formula  space group  case  functional  remark  result
bare W(110)  -  Co atom (in C5H5Co; bonded to 5 C, and to 4 W of the surface) of the adsorbed product of the step CoCp2 → Co(C5H5)* + C5H5*, coverage 0.88 per nm²  PBEsol ΔSCF on r2SCAN+rVV10 geometries  not checked against measurements; the product may have lower forms; less sure for a transition metal in a compound  core-level Co 2p3/2 binding-energy shift (relative to Co bonded to 7 C in gaseous CoCp(CO)2, after adding the adsorbate-free surface's work function) -2.78 eV
interstitial H near the SiO2/Si(110) interface  -  interface 1, 0.3 Å deep in Si, 1 bonded Si neighbours when charged +1, 1 when charged -1  HSE06 hybrid DFT  one site in one model; one charge is only metastable; its rebonding leaves an atom further out short of a bond; this method missed its lab check; includes rebonding  ε_vert(0→+1) − EV(Si) 0.07 eV; lattice relaxation energy following the vertical 0 → +1 transition 1.22 eV; mass-weighted distortion ΔQ (+1/0) 6.8 amu^½ Å
amorphous SiO2 terminated with 2.1 OSiMe3 and 2.1 OH per nm²  -  O atom (in O3; bonded to O, and to C of the surface) of reacted O3 (turned into CH3O3 (with CH3 from the slab, on Si)), surface coverage 0.69 nm⁻²  PBEsol ΔSCF on r2SCAN+rVV10 geometries  its lab check passed, but had no case like this; one small patch, and a learned potential made the glass; the surface is metastable, as it has a lower form; other products may be lower  BE(O 1s) relative to E_vac of the surface prior to adsorption (single-line experimental calibration) 538.81 eV; O 1s binding energy shift relative to the substrate peak 1.26 eV
a-InGaZnO (In:Ga:Zn = 3:2:1)  -  Ga atom (bonded to 4 O at 1.83 to 1.89 Å), melt-quench model no. 6, without defects  HSE06 on r2SCAN geometries  such values missed their lab check; a learned potential made the glass  ⁷¹Ga C_Q -18.5 MHz
Cl on O's site in amorphous In-Ga-Zn oxide (In:Ga:Zn = 1:1:2)  -  mean over sites  DD-PBE0  a learned potential made the glass; not checked against measurements; the sites that gave a value needn't be typical  reaction energy for filling the oxygen vacancy with ½Cl2 (charge state 0 → +1, Fermi level at the CBM, negative if favorable) -1.36 eV
bare Rh(111)  -  ordered monolayer of the phosphonic acid C6H2F5O3P (R-PO(OH)2 → RPO3H* + ½ H2, R = pentafluorophenyl)  r2SCAN+rVV10 on rev-vdW-DF2 geometries  this kind of calculation missed its lab check  most stable coverage by energy per molecule (among 2.68, 3.22 and 4.02) 4.02 molecules/nm²
Si dangling bond with N_3 back-bonding and an added O, near the Si3N4/Al0.25Ga0.75N interface on the polar faces  -  a-Si3N4/Al0.25Ga0.75N(000-1) N-face, interface 2, 1.0 Å into the a-Si3N4  HSE06 hybrid DFT  one site in one model; a lower structure may be missing; the passivant also bonds to other atoms; its rebonding leaves an atom further out short of a bond; this method missed its lab check  +1/-1 CTL relative to the Al0.25Ga0.75N VBM 2.08 eV
polar orthorhombic (Pca21) ZrO2 with Sc on 6.25% of the cation sites, compensating vacancies on 1.56% of the O sites and uncompensated vacancies on 3.12% of the O sites  -  stress-free, one quasi-random Zr30Sc2O61 cell, uniform polarization reversal with the polar and spacer layers swapping roles  r2SCAN+rVV10  not checked against measurements; a structure wasn't relaxed in its final electronic state  end-point energy difference of the switching path (final minus initial) at fixed dopant arrangement 18.7 meV per formula unit
hafnium(IV) carbide  Fm-3m, no. 225  Ag interstitial defect  optB86b-vdW on r2SCAN geometries  not checked against measurements; it pushes an atom of C off its site  Ag defect formation energy (reference: elemental bulk Ag) 8.29 eV
amorphous Si3N4 with 4.3 NH2 and 4.3 NH per nm²  -  band of the antisymmetric C-H stretch of CH3 bonded to N (the highest in wavenumber of 3 such; 2 modes per cell) at the reacting site after the step N-H* + Hf(NMe2)4 → N-Hf(NMe2)3* + HNMe2, 1.2 nm² cell  GGA-PBEsol  such values missed their lab check in r2SCAN+rVV10; one small patch, and a learned potential made the glass; the product may have lower forms  intensity-weighted band centre (harmonic) 3022 cm⁻¹
aqueous half-reaction [Ru(NH3)5(H2O)2]⁴⁺ + e⁻ ⇌ [Ru(NH3)5(H2O)]³⁺ + H2O  -  -  ωB97M-V/SMD//B3LYP-D4 with no outer waters and a literature proton hydration energy  this method missed its lab check; the method's mean absolute error on like measurements is 0.49 V  standard reduction potential E° versus the standard hydrogen electrode 2.85 V
normal Hf-O bond near the interface of a-HfO2 on a-SiO2  -  2.1 Å into the amorphous HfO2 from interface 1, total charge 0, reaction: among the atoms of Hf-O + NH3, a step that breaks Hf-O, Hf-O, Hf-O, Hf-O, Hf-O, Hf-O, Hf-O and N-H and forms Hf-O, Hf-N, Hf-O and O-H  HSE06 hybrid DFT  one path at one site in one model; a more direct path may be much lower; an end point may not be fully relaxed; the climb out of an intermediate well exceeds this barrier; more than one step, with one saddle converged; not checked against measurements  reverse barrier 0.06 eV
GaAs(110), clean surface  -  band of the antisymmetric C-H stretch of CH3 bonded to Si (6 modes per cell) at the reacting site after the step SiMe3(NMe2) → SiMe3* + NMe2*, cell area 1.4 nm²  r2SCAN+rVV10  not checked against measurements; the product may have lower forms  out-of-plane IR intensity per cell 13 km/mol
c-elemental silicon  -  Sn on a lattice site neighboring Se on a lattice site, charge +1, spin 1/2, about C3v symmetry, nucleus: Si with 4 Si at 2.36 Å, 5.81 Å from the atom with the most spin, mean of 6 alike  HSE06 hybrid DFT  probably depends on the cell's size  ∫(ρ↑ − ρ↓) dV over the atom's Voronoi cell 0.007 electrons; net s-electron spin within the atom's projector augmented-wave sphere 0.002 electrons; local p-channel spin population (PAW-sphere projection) 0.002 electrons
reaction Ti(HN(CH3)2)(N(CH3)2)(NH2)(Cp)* → Ti(N(CH3)2)(NH2)(Cp)* + HN(CH3)2* on N/Ti-terminated TiN(100)  -  -  r2SCAN+rVV10//rev-vdW-DF2  this method puts whole depositions too far uphill  energy change of the surface reaction, each species adsorbed on its own -1.51 eV
water-only wet etch step on an oxidized Hf nitride surface (cluster HfF3-NHHf(OH)3, Hf-N bond hydrolyzed)  -  hydrolysis pathway, in pure water, 3 extra water molecules treated explicitly  ωB97M-V/SMD//B3LYP-D4  this method missed its lab check; the metal has fewer neighbors than in many solids, so may react far more easily than its film; the metal may hold too few waters; ωB97M-V's barriers on metals are below measured ones; forms with a further bridge, which can be much lower, were left out  ΔG‡ at 25 °C (maximum rise in G from the reactants or any prior minimum) 60.2 kJ mol⁻¹; log10 of the reaction rate per bond in 1/s from the Eyring equation for pure water at 25 °C 2.3
gas-phase EI fragmentation pathway In(SiCl3)Cl2 + e⁻ → [InCl2]⁺ + SiCl3 + 2e⁻  -  -  CCSD(T)//ωB97X-D3(BJ)  not checked against measurements  thermochemical threshold at 0 K 10.68 eV
amorphous indium-zinc oxide (2:1 In:Zn)  -  O atom (bonded to 4 In; 3.12 Å from the defect) at an O vacancy (charge 0; the missing O was bonded to 3 In and 1 Zn; nearest metals In at 1.2 Å, In at 2.2 Å, In at 2.4 Å, Zn at 2.6 Å and In at 3.6 Å)  HSE06 on r2SCAN geometries  such values missed their lab check; a learned potential made the glass; it may ionize in a larger cell  C_Q(¹⁷O) 2.88 MHz
periclase (magnesium monoxide)  -  substitutional Co on the Mg site, charge -1, spin 1, about Oh symmetry, nucleus: Co with 6 O at 2.21 Å, part of the defect and with the most spin  r2SCAN on HSE06 geometries  transition-metal guests' couplings missed their lab check; the orbital term is left out, and may be large; in a test radical the isotropic part was over 25% off the all-electron value  ⁵⁹Co isotropic hyperfine parameter a -165 MHz; ⁵⁹Co anisotropic HFCC T (A∥ = a_iso + 2T) 0.00 MHz
Ni(iPr-amd)2 adsorbed on Al-terminated NiAl(100)  -  iPr-amd: N,N'-diisopropylacetamidinate  r2SCAN+rVV10//rev-vdW-DF2  the same calculation in rev-vdW-DF2 missed its lab check; an adsorbed state has a lower form, perhaps behind a barrier; some starts fell apart, so it may be short-lived  adsorption energy, with more negative values meaning stronger binding -1.09 eV; formation energy referenced to solid Ni and gas-phase CH4, NH3 and H2 15.75 eV
rhombohedral barium metatitanate  -  substitutional Ag on the Ti site  HSE06 hybrid DFT  -  minimum Ag–O interatomic distance in charge state -3 2.27 Å; displacement of Ag from the lattice site in charge state -3 0.08 Å
solution-phase oxidation of the Si-Si linkage of SiH3-SiH3 (a molecular cluster representing silicon) by HO2⁻ in water  -  multi-step oxidation in 1 M etchant, no added explicit water molecules  DLPNO-CCSD(T)/CBS//B3LYP-D4 plus ωB97M-V/SMD solvation  this method missed its lab check; with so few waters the barrier may be far off  ΔG‡ at 25 °C (maximum rise in G from the reactants or any prior minimum) 31.3 kJ mol⁻¹; base-10 logarithm of the per-bond Eyring rate in s⁻¹ at 25 °C and an etchant concentration of 1 mol L⁻¹ 7.3
tetragonal P42/nmc Hf0.5Zr0.5O2 co-doped with Al on 3.12% of cation sites and H on 1.56% of anion sites  -  unstressed, disorder represented by a single Zr16Hf15AlO63H quasirandom cell  r2SCAN+rVV10  this method missed its lab check  ΔE relative to the polar Pca2_1 phase 38.4 meV per formula unit
otherwise adsorbate-free GaSb(110) surface  -  reaction PH2* → PH* + H* (decomposition of an adsorbed fragment; the group's H moves to a surface Sb atom that is three or more bonds from its site, and its P atom bonds to a surface Ga atom that is two bonds from its site) at two bonded surface atoms (Ga-PH2 and Sb-H), 1.58 nm² surface cell  HSE06-D3(BJ)//r2SCAN+rVV10  r2SCAN+rVV10 missed its lab check on barriers; the surface rearranged as it relaxed  activation energy 1.81 eV; reverse barrier 0.18 eV
the reaction NH* → H* + N* on Pt(111)  -  -  r2SCAN+rVV10//rev-vdW-DF2  not checked against measurements  energy change of the surface reaction, each species adsorbed on its own 0.29 eV
gas-phase dissociation MoCl3(NCMe)2⁻ (in loosely held pieces) → MoCl2(NCMe)2⁻ (rearranged) + Cl  -  NCMe: acetonitrile  ωB97M-V//ωB97X-D3(BJ)  not checked against measurements; a ground state's spin is unsure; the ion may have a lower form  ΔE of dissociation at 0 K 3.56 eV
amorphous gallium-zinc oxide (1:5 Ga:Zn)  -  O atom (bonded to 4 Zn; 2.77 Å from the defect) at an O vacancy (charge 0; the missing O was bonded to 4 Zn; nearest metals Zn at 1.6 Å, Zn at 1.7 Å, Zn at 1.9 Å, Zn at 2.4 Å and Zn at 3.1 Å)  HSE06 on r2SCAN geometries  such values missed their lab check; a learned potential made the glass  C_Q(¹⁷O) -2.74 MHz
amorphous Si2N2O with 1.7 NH2, 3.4 OH and 3.4 NH per nm²  -  reaction NH2* + MeOH → OMe* + NH3 (surface group's replacement), 1.18 nm² supercell  RPBE//r2SCAN+rVV10  not checked against measurements; one patch of a glass that a learned potential made  overall reaction energy at the most favourable site found (isolated reactants → isolated products) -0.44 eV
hydroxyl-terminated bixbyite Y2O3(111) with 3.1 bridging OH groups per square nanometer  -  band of the O-H stretch of OH bonded to three Y (one mode per cell) at the reacting site before the step O-H* + SiMe3(NMe2) → O-SiMe3* + HNMe2, cell area 1.9 nm²  GGA-PBEsol  not checked against measurements; rough, from few k-points  in-plane IR intensity per cell (x + y) 0.1 km/mol
Rh at the bcc Mo Σ17 (530)[001] symmetric tilt grain boundary  -  areal solute density 1/0.87 nm⁻²  r2SCAN meta-GGA  this method missed its lab check  segregation energy at the most stable site, relative to a substitutional site in bulk Mo (negative = favorable segregation) -1.37 eV
4H-carborundum  -  substitutional Ti on the Si site neighboring substitutional S on the C site, 4H polytype, charge +1, spin 1/2, on the quasi-cubic site of C and the quasi-cubic site of Si, about Cs symmetry, nucleus: Si with 4 C at 1.84 to 1.94 Å, 2.7 Å from the atom with the most spin, mean of 2 alike  HSE06 hybrid DFT  not fully relaxed; the isotropic part lacks core polarization  weakest principal silicon-29 hyperfine coupling -20.5 MHz; middle principal silicon-29 HFC value by magnitude -21.5 MHz; largest-magnitude principal value of the ²⁹Si hyperfine tensor -23.9 MHz
Al3Ru2  I4/mmm, no. 139  substitutional Mn on the Ru site, chemical potentials bounded by the elemental phases or spontaneous vacancy formation, competing compounds not considered  PBEsol on r2SCAN geometries  not checked against measurements  defect formation energy of dissolved Mn, Ru-rich chemical potentials, bulk Mn reference 1.15 eV; defect formation energy of dissolved Mn, Al-rich chemical potentials, bulk Mn reference -0.53 eV